When HgCd$_4$S$_3$Se$_2$ (space group Imm2) is calculated with PET-OMat-S+D3(BJ) (machine-learned potential) (remark: without LO-TO splitting), the highest phonon wavenumber at q = 0 (without LO–TO splitting) is 282 cm^-1.
We ran GGA-PBEsol on NbBa$_2$S$_2$Se$_2$ (space group I4/mmm) and found that its elastic modulus C$_{33}$ is 105.7 GPa, its elastic modulus C$_{44}$ is 17.99 GPa, its ν$_{VRH}$ is 0.292, its v$_L$ (polycrystal) is 4.448 km s⁻¹, its polycrystalline transverse sound velocity is 2.411 km s⁻¹ and its Debye temperature from elastic constants is 269.2 K.
When RuFeMn$_2$ (space group Pmm2) (at 4 GPa) is calculated with HSE06, the V/N is 10.7 Å³ per atom.
We ran BEEF-vdW on Ag2WTe4 (space group I-42m) and found that its bulk modulus B$_0$ is 12 GPa.
We ran PET-MAD-S 1.6 (machine-learned potential) on InCdGaF6 (space group P312) and found that its E$_{form}$ is -2.52 eV atom⁻¹.
When OsNaF$_6$ (space group R$\bar{3}$) is calculated with AM05, the net spin moment is 0.38 Bohr magnetons per atom.
When MoNb$_3$S$_8$ (space group R3m) is calculated with HSE06+D3(BJ), the V/N is 17.6 Å³ per atom.
When CuAl$_2$W (space group P4/mmm) (on the lattice of WPt2Cu) is calculated with LDA (remark: doubtful), the mean Fermi speed is 5.526 10⁵ m/s.